Calculated properties

tetragonal (P42/nmc) ZrO2:La with La at a cation-site fraction of 6.25% and compensating V_O at an O-site fraction of 1.56%, polar-phase (001) in-plane lattice, ε∥ = -1%, this phase in its lowest-energy epitaxial orientation, single quasirandom Zr30La2O63 supercell
functional: DFT (PBEsol)
remark: not checked against measurements
theoretical bandgap energy (counting any defect levels): 3.9 eV

InGaZnO4 in a low-density amorphous state at 5.53 g/cm³, O atom (neighbours Ga at 1.86 Å (which has 4 O), Zn at 1.93 Å (4 O), In at 2.05 Å (5 O)), quenched, defect-free, sample ID 3, 1 eV broadening applied, energy calibrant: measured ZnO peak
functional: r2SCAN with a full core hole
remark: such values missed their lab check; a learned potential made the glass
E_onset (O K-edge, σ = 0.25 Mb): 532.10 eV
spectral centroid Ec of the oxygen K-edge absorption in the range 528 to 548 eV: 538.68 eV
1st peak energy in O K-XANES (of 2 peaks): 535.7 eV
O K-edge absorption peak energy (2nd of 2 peaks): 543.7 eV

amorphous In-Ga oxide (In:Ga = 1:5), H atom (of a hydroxyl; nearest O at 0.983 and 1.78 Å; its O has Ga at 1.83 Å (which has 4 O), Ga at 2.07 Å (5 O)) at interstitial H (charge +1; as a hydroxyl; nearest metals Ga at 2.3 Å, Ga at 2.6 Å, Ga at 2.6 Å, Ga at 2.7 Å and Ga at 2.9 Å)
functional: HSE06 on r2SCAN geometries
remark: such values missed their lab check, which had only other elements; a learned potential made the glass
²H quadrupole coupling constant C_Q: 0.234 MHz
EFG tensor asymmetry: 0.12

CH3 adsorbed on amorphous HfO2 with 6.7 OH per nm², coverage 0.84 per nm², intact
functional: rev-vdW-DF2//r2SCAN+rVV10
remark: not checked against measurements; one small patch, and a learned potential made the glass
adsorption energy, negative when adsorption is favourable: -0.20 eV